First-principles data

Calculations on HfMoVN3 (Imm2) with GGA-PBEsol yield a lowest optical-branch frequency at the BZ center (negative for an imaginary mode) of -272.3 cm-1.